According to r2SCAN+U, orthorhombic ZnNi2Co2O8 (Imm2, no. 44) (element: Li) has an average binding energy of interstitial Li of 4.50 eV atom⁻¹, an average lithium insertion voltage of 4.50 V, a relative volume change on filling with lithium of 2.3 %, an E_hull of the Li-filled phase (that phase excluded from the hull) of 8 meV atom⁻¹ and an average Li insertion potential of 4.50 V.

At the DFT-r2SCAN level, Na2MoO4 (Fd-3m) (element: Li) shows an average binding energy of interstitial Li of 0.53 eV atom⁻¹, an average lithium insertion voltage of 0.53 V, a relative volume change on filling with lithium of -3.8 % and an E_hull of the Li-filled phase (that phase excluded from the hull) of 96 meV atom⁻¹.

According to DFT-r2SCAN, MgFeF6 (P42nm) (element: Li) has an average binding energy of interstitial Li of 6.19 eV atom⁻¹, an average lithium insertion voltage of 6.19 V, a relative volume change on filling with lithium of -0.4 %, a lithium uptake in atoms per formula unit of 1 and an E_hull of the Li-filled phase (that phase excluded from the hull) of -7 meV atom⁻¹.

At the r2SCAN+U level, rhombohedral SrNiTeO6 (R3, no. 146) (element: Li) shows an average binding energy of interstitial Li of 4.07 eV atom⁻¹, an average lithium insertion voltage of 4.07 V, a relative volume change on filling with lithium of 4.7 %, an E_hull of the Li-filled phase (that phase excluded from the hull) of 12 meV atom⁻¹ and an average Li insertion potential of 4.07 V.

At the DFT-r2SCAN level, AlVO4 (P-1) (element: Li) shows an average binding energy of interstitial Li of 1.75 eV atom⁻¹, an average lithium insertion voltage of 1.75 V, a relative volume change on filling with lithium of -0.6 %, a lithium uptake in atoms per formula unit of 0.33 and an E_hull of the Li-filled phase (that phase excluded from the hull) of 66 meV atom⁻¹.

At the r2SCAN+U level, CuCr2O7 (P1) (element: Li) shows an average binding energy of interstitial Li of 3.83 eV atom⁻¹, an average lithium insertion voltage of 3.83 V, a relative volume change on filling with lithium of -0.4 %, a lithium uptake in atoms per formula unit of 1 and an E_hull of the Li-filled phase (that phase excluded from the hull) of 48 meV atom⁻¹.

At the r2SCAN+U level, Cr2O5 (C2/c) (element: Li) shows an average binding energy of interstitial Li of 3.91 eV atom⁻¹, an average lithium insertion voltage of 3.91 V, a relative volume change on filling with lithium of 1.5 %, a lithium uptake in atoms per formula unit of 0.5 and an E_hull of the Li-filled phase (that phase excluded from the hull) of 81 meV atom⁻¹.

According to r2SCAN+U+rVV10, monoclinic V2O2(SO4)3 (C2, no. 5) (element: Li) has an average binding energy of interstitial Li of 4.66 eV atom⁻¹, an average lithium insertion voltage of 4.66 V, a relative volume change on filling with lithium of -2.3 %, a lithium uptake in atoms per formula unit of 1 and an E_hull of the Li-filled phase (that phase excluded from the hull) of 27 meV atom⁻¹.